DFT results

| Formula | Symmetry | Theory | Electric field gradient Vzz at Ir [×10²¹ V/m²] | ηQ(Ir) | Magnitude of e²qQ/h at the Ir site [MHz] | Maximum iridium nuclear quadrupole resonance (NQR) frequency [MHz] |
|---|---|---|---|---|---|---|
| monoclinic calcium ruthenium iridium oxide (Ca2RuIrO6) | C2/m, No. 12 | r2SCAN meta-GGA | -18.7 | 0.64 | 369 | 196 |